Computed values

orthorhombic WMo₃Te₈ (Pmm2), -1.6% biaxial strain in the (010) plane
functional: rev-vdW-DF2
remark: doubtful
electron effective mass m*: 0.44 mₑ

cubic lithium zinc phosphide (F4̄3m), -2% biaxial strain in the (001) plane
functional: mBJ
electron effective mass m*: 0.34 mₑ

rhombohedral Ga₆AlP₂As₅ (R3m)
functional: DFT (PBEsol)
electron effective mass m*: 0.06 mₑ

trigonal GeSi₇C₈ (P3m1), +1.5% uniaxial strain along [0001]
functional: GLLB-SC
electron effective mass m*: 0.37 mₑ

tetragonal LaYAl₂O₆ (I4̄2m), -1.5% biaxial strain in the (001) plane, other dimensions held
functional: AM05
electron effective mass m*: 0.59 mₑ

monoclinic BiScN₂ (C2/m)
functional: r2SCAN meta-GGA
electron effective mass m*: 0.44 mₑ

gamma-potassium nitrate
functional: LAK
remark: doubtful: it relaxed to a cell whose proportions differ from the given one's by over 8%
electron effective mass m*: 2.87 mₑ

orthorhombic HfSnSi₄Ge₆ (C222)
functional: r2SCAN meta-GGA
electron effective mass m*: 0.23 mₑ

orthorhombic tin monoxide (Pmn2₁), +2% uniaxial strain along [001], other dimensions held
functional: PBE+D3(BJ)
electron effective mass m*: 0.33 mₑ

Cs3Na3O2Br2 (Fmmm)
functional: DFT (PBE)
electron effective mass m*: 0.35 mₑ

triclinic Re₃S₄Cl (P1̄)
functional: PBE+D3(BJ)
remark: doubtful
electron effective mass m*: 1.21 mₑ

rhombohedral LuInGa₂O₆ (R3), -0.8% biaxial strain in the (0001) plane
functional: DFT (PBEsol)
electron effective mass m*: 0.26 mₑ

tetragonal Ba₄Zr₃SnO₁₂ (P4/mmm), -2% biaxial strain in the (001) plane
functional: r2SCAN meta-GGA
electron effective mass m*: 0.58 mₑ

monoclinic CdZn₅S₃Se₃ (Cm), +1.5% biaxial strain in the (100) plane
functional: PW91
electron effective mass m*: 0.14 mₑ

LuTaO4 (P-4m2)
functional: DFT (PBE)
remark: doubtful
electron effective mass m*: 0.70 mₑ

rhombohedral InGaO₃ (R3c), +2% biaxial strain in the (10-10) plane, other dimensions held
functional: DFT (PBEsol)
electron effective mass m*: 0.16 mₑ

layered lithium niobite, -2.4% uniaxial strain along [0001]
functional: DFT-LDA
electron effective mass m*: 1.54 mₑ

Pb3HfSn2O9 (Cmmm)
functional: r2SCAN meta-GGA
remark: doubtful
electron effective mass m*: 0.32 mₑ

rhombohedral CaCdC₂O₆ (R3̄), +1.5% biaxial strain in the (10-10) plane, other dimensions held
functional: DFT (PBEsol)
electron effective mass m*: 0.82 mₑ

orthorhombic Ta₂NbPO₁₀ (Amm2)
functional: DFT (PBE)
electron effective mass m*: 2.04 mₑ

hexagonal AuScO₂ (P6₃/mmc)
functional: revPBE
electron effective mass m*: 0.60 mₑ

monoclinic TaNb₂AsO₁₀ (Pm)
functional: DFT (PBE)
remark: doubtful: it relaxed to a cell whose proportions differ from the given one's by over 8%
electron effective mass m*: 1.25 mₑ

tetragonal Pb₂MoWO₈ (I4̄)
functional: DFT (PBEsol)
remark: doubtful
electron effective mass m*: 1.24 mₑ

SnGe2SiO8 (Immm), +1.5% uniaxial strain along [001]
functional: PBE+D3
electron effective mass m*: 0.25 mₑ

monoclinic Li₂TaNbO₆ (C2), +1% uniaxial strain along [010]
functional: WC
electron effective mass m*: 1.81 mₑ

cubic cesium cadmium chloride
functional: RPBE
electron effective mass m*: 0.25 mₑ

monoclinic NbSe₂Br₂ (C2/m), +1.2% biaxial strain in the (001) plane
functional: DFT (PBE)
remark: doubtful
electron effective mass m*: 0.56 mₑ

SrPbAsBr (Pmm2)
functional: PBE+D3(BJ)
remark: doubtful
electron effective mass m*: 0.75 mₑ

monoclinic Zr₃GeO₈ (Cm)
functional: mBJ
electron effective mass m*: 1.11 mₑ

tetragonal BaPbZr₂O₆ (P4/mmm), -3% uniaxial strain along [110]
functional: DFT (PBEsol)
electron effective mass m*: 0.46 mₑ

33R-silicon carbide, +3% uniaxial strain along [11-20], other dimensions held
functional: GFN1-xTB (tight binding)
electron effective mass m*: 0.59 mₑ
observed: unstrained SiC (α, P63mc): electron mass = 0.6 m_e (averaged effective mass)

orthorhombic strontium hydride
functional: GLLB-SC
electron effective mass m*: 0.65 mₑ